First-principles data

Crystal	Space group	Functional	Result	lab value
orthorhombic silver sulfate	-	BEEF-vdW	energy of formation -0.87 eV/atom	formation enthalpy -170.5 kcal/mol (298 K)
calcite CaCO3	R-3c	PBEsol	electronic permittivity 2.80	electronic permittivity 2.683 (calcite, in the basal plane, extrapolated from visible refractive index, refractive index dispersion)